monoclinic C1 N3 Ta4 (space group #6) | GGA-PBEsol | bulk modulus K 305 GPa
cubic Ba1 Hg1 Rb1 Sb1 (space group #216) | PET-MAD-S 1.6+D3(BJ) (machine-learned potential) | bulk modulus K 25 GPa
orthorhombic C1 Hf1 N2 V3 (space group #44) | GGA-PBEsol | bulk modulus K 251 GPa
orthorhombic B1 Ga3 In2 P6 (space group #25) | PET-OMat-S (machine-learned potential) | bulk modulus K 77 GPa